GGA-PBE predicts that Ta1 W2 in Fmmm ((001) biaxial strain, ε = +1.5%) has a length of lattice vector a of 3.264 angstrom, a cell length b of 4.642 angstrom, a lattice parameter c of 13.43 angstrom, a volumetric mass density of 17.90 g/cm³, a mean nearest-neighbour distance of 2.743 angstrom and a minimum first-shell coordination distance d_min of Ta of 2.798 angstrom.